Sr2BiSbO6 [R-3] / HSE06 hybrid DFT / lowest zone-centre optic mode frequency (negative when imaginary): 72.62 cm-1
CdSnSSe [P-6m2] / PBEsol+U / lowest zone-centre optic mode frequency (negative when imaginary): 34.61 cm-1
Mg4IrPtAl2 [No. 187] / PET-OMat-S (machine-learned potential) / elastic constant C44: 49.26 GPa / ν (Hill average): 0.279 / longitudinal sound velocity vl (polycrystalline): 4.967 km s⁻¹ / transverse acoustic velocity vT in polycrystalline form: 2.751 km s⁻¹ / θD from elastic constants: 349.0 K
YLaAl2O6 [R-3] / mBEEF / formation enthalpy: -3.47 eV atom⁻¹
Ag5In [No. 155] / DFT-LDA (remark: without LO-TO splitting) / highest phonon wavenumber at q = 0 (without LO–TO splitting): 179 cm-1
In2Ga2NSb3 [No. 156] / LAK / density of states within about 0.2 eV of the Fermi energy: 0.131 states/eV per atom
LiN3 [No. 12] / r2SCAN meta-GGA / mean atomic volume: 10.7 Å3/atom
Ir2RhAl3 [No. 65] / GGA-PBEsol / mean atomic volume: 13.3 Å3/atom
Ta2V3Mo [No. 166] / SevenNet-0 (machine-learned potential) / mean atomic volume: 15.6 Å3/atom
Nb2Zn [No. 129] / GGA-PBEsol / lowest zone-centre optic mode frequency (negative when imaginary): 63.02 cm-1
TiPd2 [No. 139], -3% [001] uniaxial strain, lateral dimensions fixed / r2SCAN meta-GGA (remark: without LO-TO splitting) / highest phonon wavenumber at q = 0 (without LO–TO splitting): 228 cm-1
NbZrCN [No. 25] / PET-OMat-S (machine-learned potential) / lowest zone-centre optic mode frequency (negative when imaginary): 148.2 cm-1
Sc2Se3 [No. 12] / r2SCAN meta-GGA / formation enthalpy: -1.98 eV atom⁻¹
Ca2SbBr [No. 123] / SOGGA / bulk modulus K: 36 GPa
In2O3 [Pbcn], -1.5% biaxial strain in the (010) plane / r2SCAN meta-GGA / strain energy Es: 5.387 meV per atom / half-trace of the in-plane stress tensor (compression negative): -4.750 GPa
RhTeS2 [No. 12], +0.8% (001) biaxial strain / GGA-PBEsol (remark: without LO-TO splitting) / highest phonon wavenumber at q = 0 (without LO–TO splitting): 359 cm-1